Calculated properties

| crystal | symmetry | system | method | result |
|---|---|---|---|---|
| NbSe3 | P-1 | on the lattice of NbS3 | r2SCAN+D3(BJ) | mean nearest-neighbour distance 2.523 angstrom; average distance from the Se site to its first coordination shell 2.586 angstrom |
| orthorhombic yttrium monocarbide | Cmcm | constrained to the YB lattice | r2SCAN | mean nearest-neighbour distance 2.198 angstrom; mean distance d_avg of the 2 nearest atoms from the C site 1.803 angstrom |